First-principles data

At the PBEsol level, monoclinic Ti₂Pt₃ [C2/m] shows a bulk modulus of 225 GPa. According to r2SCAN, cubic CaLaAuZn [F4̄3m] has a volume of 25.2 Å³ per atom.